compound	method	remark	ω$_{max}$(Γ) [cm-1]
fluorite-type PtSn$_{2}$	optB86b-vdW	without LO-TO splitting	139